Calculated properties

At the r2SCAN with spin-orbit coupling level, cubic BiNa$_{2}$Rb (space group Fm$\bar{3}$m) shows an E$_{g}$ (r2SCAN+SOC) of 0.10 eV.